{"compound": "Al₂In₃P₃Sb₂", "space_group": "R3m", "method": "DFT (PBEsol)", "remark": "without LO-TO splitting", "highest optical phonon frequency at Γ [cm-1]": 420}
{"compound": "Pb₅SiC₂", "space_group": "R3m", "method": "r2SCAN+rVV10", "cell volume per atom [A^3/atom]": 25.1}
{"compound": "TaAlCu4", "space_group": "F-43m", "method": "r2SCAN+rVV10", "remark": "doubtful: it includes the strain energy of another functional's geometry", "ΔH_f [eV atom⁻¹]": 0.06}
{"compound": "In2Te5", "space_group": "I4/m", "system": "-1.5% biaxial strain in the (001) plane", "method": "HSE12s", "lowest zone-center optical phonon frequency (negative if imaginary) [cm-1]": 45.83}
{"compound": "Hg₄SSe₂Te", "space_group": "P4̄m2", "method": "DFT (PBEsol)", "elastic stiffness c44 [GPa]": 20.72, "isotropic Poisson ratio (VRH)": 0.372, "v_L (polycrystal) [km/s]": 2.964, "polycrystalline transverse sound velocity [km/s]": 1.338, "Debye temperature Θ_D from the average sound velocity [K]": 145.5}
{"compound": "AlYLi₂SeS₃", "space_group": "Pm", "method": "vdW-DF-cx", "calculated E_g (direct) [eV]": 1.762}
{"compound": "Al₃In₂N₅", "space_group": "R3̄m", "method": "MGGAC", "calculated E_g (direct) [eV]": 3.332}
{"compound": "PdAuZrMg", "space_group": "F4̄3m", "method": "MS-PBEl", "cell volume per atom [A^3/atom]": 18.0}